formula	space group	case	functional	remark	formation energy per atom [eV/atom]	experiment
Pt₂CoNiSi₄ (platinum cobalt nickel silicide)	Pm, monoclinic	-	DFT-r2SCAN	doubtful: it includes the strain energy of another functional's geometry	-0.57	-
Cs₃Mn₂F₇ (cesium manganese fluoride)	I4/mmm, tetragonal	-	PBE+U	-	-3.00	-
Sr₂GaTaN₄ (strontium gallium tantalum nitride)	P4mm, tetragonal	-	DFT-PBE	doubtful: it includes the strain energy of another functional's geometry	-1.08	-
ordered Mg₀.₅Zn₀.₅O	P3m1, trigonal	ordered P3m1 structure with 17% unlike-atom pairs	DFT-PBEsol	-	-2.10	-
Sc₃AlIn₂N₆ (scandium aluminum indium nitride)	C2/m, monoclinic	-	PET-OMAD-S (machine-learned potential)	-	-1.11	-
Ga2NAs	P3m1	-	DFT-PBE	-	-0.05	-
ordered NaTa₀.₅Nb₀.₅O₃	C2, monoclinic	-	revPBE	doubtful: it includes the strain energy of another functional's geometry	-2.41	-
NaC₁₂ (sodium carbide)	P6/mmm, hexagonal	-	PET-OMat-S (machine-learned potential)	doubtful: it includes the strain energy of another functional's geometry	-0.11	-
ordered Cd₀.₅Zn₀.₅SnO₃	R3, rhombohedral	-	MACE-MPA-0 (machine-learned potential)	-	-1.62	-
C₇Si₅	P3m1, trigonal	-	SevenNet-l3i5 (machine-learned potential)	-	0.44	-
Hf₃V₂N₅ (hafnium vanadium nitride)	R-3m, rhombohedral	-	MACE-MPA-0 (machine-learned potential)	-	-1.48	-
ordered IrGe₀.₂₅Si₀.₇₅	R3, rhombohedral	-	DFT (LDA)	-	-0.50	-
La2Pt3Pd3	P-4m2	-	DFT-PBEsol	-	-0.74	-
GaScN2	P3m1	-	PET-OMAD-S (machine-learned potential)	-	-1.13	-
CaAl₂TiO₆ (calcium aluminum titanium oxide)	R32, rhombohedral	-	DFT-PBEsol	doubtful: it includes the strain energy of another functional's geometry	-2.93	-
Sc₂Hf₃C₄O	R3m, rhombohedral	-	MACE-MPA-0 (machine-learned potential)	-	-1.28	-
insoluble anhydrite (calcium sulphate)	-	-	DFT-r2SCAN	-	-2.40	formation enthalpy -1434.5 kJ/mol (anhydrite, 298 K)
PbCdI₄ (lead cadmium iodide)	P3m1, trigonal	-	PET-OMAD-S+D3(BJ) (machine-learned potential)	-	-0.90	-
TaVS₅ (tantalum vanadium sulfide)	P2/m, monoclinic	-	WC	doubtful: it includes the strain energy of another functional's geometry	-0.63	-
NbP	P-6m2	-	PET-MAD-S 1.6 (machine-learned potential)	-	-1.11	-
TiTaCN	R3m	-	rev-vdW-DF2	-	-1.23	-
ordered Mo₀.₅W₀.₅S₂	P-3m1, trigonal	-	DFT (LDA)	-	-1.06	-
In2GaAs3	P3m1	-	DFT (LDA)	doubtful: it includes the strain energy of another functional's geometry	-0.21	-
Zn₆S₃SeTe₂	P3m1, trigonal	-	PET-OMat-S (machine-learned potential)	-	-0.62	-
Hf₂CN	C2/m, monoclinic	-	DFT (LDA)	-	-1.81	-
Al₄Hf₂C₅ (aluminum hafnium carbide)	R-3m, rhombohedral	-	r2SCAN+SOC	doubtful: it includes the strain energy of another functional's geometry	-0.58	-
PtCo₃SnS₂ (platinum cobalt tin sulfide)	R-3m, rhombohedral	-	DFT-PBEsol	-	-0.14	-
GeSi3C3Sn	P3m1	-	DFT (LDA)	-	0.40	-
NaW2S4	P2/m	-	MACE-MPA-0 (machine-learned potential)	-	-0.63	-
Si₃Se₂O₄	C2, monoclinic	-	WC	-	-1.79	-
ordered MoGe₀.₅Si₁.₅	Aem2, orthorhombic	-	DFT-PBE	-	-0.37	-
Ge₂Ga₂Te₅	P-3m1, trigonal	-	rVV10	-	-0.12	-